Calculated properties

## α-quartz SiO2(10-10) with 7.6 vicinal silanols per nm², C atom (bonded to 3 H and Al; C-Al 1.98 Å; one of 2 alike) of intact adsorbed AlMe3, adsorbed at a surface density of 0.76 × 10¹⁴ per cm²
r2SCAN on r2SCAN+rVV10 geometries results
Bader charge of C (ground state): -0.62 e
Bader charge of C (with the core hole, counting its charge): -1.34 e
adsorbate's gain of Bader electrons with the core hole (which overstates the charge transfer): 0.07

## α-Al2O3 (space group R-3c), interstitial N, charge +3
HSE06 (partly with r2SCAN force constants) + T-matrix results
remark: not checked against measurements; the defect's scattering is probably a little low; a charged defect's resonance can depend on the cell's size
lowest resonant phonon-scattering frequency (sharp or broad, from the scattering phase shifts): 5.2 THz

## pre-reaction complex of the gas-phase protolysis WBr4F + HF → WBr3F2 + HBr, 2S+1 = 2
ωB97X-D3(BJ) results
entropy at 298 K and 1 bar relative to the separated reactants: -123.6 J/(mol K)
total Hirshfeld charge on the first reactant's atoms: -0.12 e
net spin population on the first reactant's atoms: 0.99

## unfunctionalized RuO2(110), ordered monolayer of the thiol C6H6S (R-SH → RS* + H*, R = phenyl, H* on a surface anion), molecular coverage 5.1 nm⁻², 2 per periodic cell
optB88-vdW on rev-vdW-DF2 geometries results
remark: this kind of calculation missed its lab check; r2SCAN+rVV10's magnetism here may be an artefact; such changes were mostly too negative; noisy by about 0.05 eV; without spin, though the layer may be magnetic
change in work function on coating: -2.04 eV

## the second transition state in the aqueous cleavage of the Si-N bond of Si(NH2)F2-N(SiH3)2 (a cluster model of silicon nitride) by H3PO4 with H3O⁺, 3 further explicit waters, etchant at 1 mol/L, its parts already together, associative path; at this point: Si-O forms
B3LYP-D4/C-PCM results
Si-N distance (bond to the leaving group): 1.728 Å
magnitude of the imaginary frequency: 51 cm-1
Si-O distance (forming bond): 2.891 Å
angle between the forming bond and the bond to the leaving group: 179 degrees

## Be atom occupying an Ru site in amorphous Ru37Ta37N26, sample mean, one value per site
PBEsol on r2SCAN geometries results
remark: not checked against measurements; a learned potential made the glass; only 2 sites gave a value
substitution energy (against bulk Be and bulk Ru): 0.25 eV

## amorphous indium gallium zinc oxide with an atomic ratio of In:Ga:Zn = 1:1:4, O atom (bonded to 1 In, 1 Ga and 2 Zn; 2.81 Å from the defect) at an O vacancy (charge 0; the missing O was bonded to 1 Ga and 2 Zn; nearest metals Ga at 1.5 Å, Zn at 1.7 Å, Zn at 2.2 Å, Zn at 3.1 Å and Zn at 3.2 Å)
LAK on r2SCAN geometries results
remark: such values missed their lab check; a learned potential made the glass; the sign means little, as η is near 1
quadrupole coupling C_Q of ¹⁷O: -2.65 MHz

## reaction CoCp(CO)2* → Co(cyclo[CCHCHCHCH])(CO)2* + H* on Si-terminated CoSi2(111) precovered with 2.0 (Cp) per nm², slab cell with a surface area of 1.49 nm²
RPBE//rev-vdW-DF2 results
remark: the layer rearranges into a higher form than its reference, and a lower one may exist; the search may have missed a lower arrangement of the layer
energy of the transition state relative to the gas-phase reactant: 1.56 eV
energy of the transition state less that on the clean surface, both relative to the gas: 0.49 eV

## bare 2×2-reconstructed Si(111) containing adatoms and rest atoms, following fluorine adsorption to 11.7 × 10¹⁴ cm⁻², removal of one surface atom as SiF3(g), 1.53 nm² slab cell
HSE06//r2SCAN+rVV10 results
remark: not checked against measurements; a rebuilt layer, which a real surface needn't reach; an upper bound
removal energy (at the easiest site found, with any ligands taken from the surface): 2.88 eV

## reaction HN(CH3)2* → N(CH3)2* + H* on Al-terminated γ-TiAl(110) precovered with 8.8 C per nm², slab cell with a surface area of 1.37 nm²
optB88-vdW//rev-vdW-DF2 results
remark: the same calculation in rev-vdW-DF2 missed its lab check on clean surfaces' barriers; the surface itself rearranges; the layer rearranges into a lower form than its reference; an adsorbed state may be short-lived; the layer has a lower arrangement that the search missed; counts from the reactant's rearranged layer; may include a further rebuilding of the surface; the layer is metastable
reverse activation barrier from the separately adsorbed products: 1.48 eV

## RuF5* + B* → RuF4* + BF* on Ru(0001) predosed to 23.6 B per nm², slab cell with a surface area of 1.02 nm²
r2SCAN+rVV10//rev-vdW-DF2 results
remark: the same calculation in rev-vdW-DF2 missed its lab check on clean surfaces' barriers; the layer has a lower arrangement that the search missed; the surface itself rearranges; the search may have missed a lower arrangement of the layer; only an estimate, as no saddle converged; the top lies below the separated reactants or products
energy of the transition state less that on the clean surface, both relative to the gas: -1.01 eV

## the reaction CH3CH(CH3)OH* → CH3C(CH3)OH* + H* on Rh(111) precovered with 9.9 F per nm², 1.01 nm² cell
harmonic transition-state theory on r2SCAN+rVV10//rev-vdW-DF2 results
remark: the same calculation in rev-vdW-DF2 missed its lab check on clean surfaces' barriers; the barrier may be too high, as the path starts above the reactants' lowest state; any barrier to entering the layer is left out; only an estimate, as no saddle converged; the slab's lower magnetic state isn't used; may be too fast, as any rise to the separated fragments isn't counted
log10 of the reaction probability per collision from the gas (300 °C, if the layer doesn't block it): 0.0